DFT results

Within DFT (r2SCAN), La2HfRh3As4 (space group No. 115) is found to have a permittivity at 633 nm (ε1) of 5.5 and a permittivity at 633 nm (ε2) of 16. Within r2SCAN+rVV10, SrLaTe2 (space group No. 166) is found to have a permittivity at 633 nm (ε1) of 3.0 and a permittivity at 633 nm (ε2) of 2.2.